Simulation summary

Within r2SCAN+rVV10, the reaction O-Ti(OiPr)3* + H2O → O-Ti(OH)(OiPr)2* + iPrOH (co-reactant's ligand exchange; following O-H* + Ti(OiPr)4 → O-Ti(OiPr)3* + iPrOH; the grafted Ti is bonded to one O and one OH of the surface) on OH-covered a-InGaZnO4 with 6.9 OH nm⁻² (1.16 nm² slab cell) (remark: one patch of a glass that a learned potential made) is found to have a product-state bond length of the newly formed Ti–O bond of 1.91 Å.